1. SnS in Imm2, -1.2% biaxial strain in the (010) plane: rev-vdW-DF2 lattice constant a 4.062 Å, lattice parameter b 5.826 Å, lattice constant c 4.070 Å, ρ 5.199 g cm⁻³, average nearest-neighbor distance ⟨dNN⟩ 2.875 Å, smallest first-neighbour distance of sulfur 2.875 Å; vs observed: unstrained SnS (orthorhombic, Pnma): density 5.08 g/cm³
2. Li3Ag3Sn2 in Pmm2, -3% biaxial strain in the (001) plane: GGA-PBE lattice constant a 4.635 Å, lattice parameter b 5.951 Å, lattice constant c 5.167 Å, ρ 6.780 g cm⁻³, average nearest-neighbor distance ⟨dNN⟩ 2.846 Å, smallest first-neighbour distance of lithium 2.822 Å
3. GaBiAu2O4 in #164: r²SCAN lattice constant a 3.262 Å, lattice constant c 12.80 Å, ρ 10.37 g cm⁻³, average nearest-neighbor distance ⟨dNN⟩ 2.090 Å
4. tetragonal SRO in #140: GGA-PBE lattice constant a 5.560 Å, lattice constant c 8.045 Å, ρ 6.322 g cm⁻³, average nearest-neighbor distance ⟨dNN⟩ 2.116 Å; vs observed: SrRuO3 (orthorhombic, Pnma): density 6.484 g/cm³
5. ordered InP0.5Sb0.5 in #160: GGA-PBE lattice constant a 4.445 Å, lattice constant c 21.89 Å, ρ 5.086 g cm⁻³, average nearest-neighbor distance ⟨dNN⟩ 2.656 Å, smallest first-neighbour distance of phosphorus 2.578 Å, distance from phosphorus to the furthest atom in its first coordination sphere 2.675 Å
6. NaInBr4 in P3m1, -1% uniaxial strain along [11-20]: PBE+D3(BJ) lattice constant a 4.155 Å, lattice constant c 11.12 Å, ρ 4.602 g cm⁻³, average nearest-neighbor distance ⟨dNN⟩ 2.870 Å, smallest first-neighbour distance of bromine 2.832 Å, distance from bromine to the furthest atom in its first coordination sphere 3.324 Å
7. Gd2Li3CsTe5 in #63: PBE+U lattice constant a 4.550 Å, lattice parameter b 16.55 Å, lattice constant c 18.92 Å
8. Cr2La2SiO9 in #12: PBE+U lattice constant a 17.07 Å, lattice parameter b 5.761 Å, lattice constant c 7.548 Å, conventional unit cell angle β 111.4 °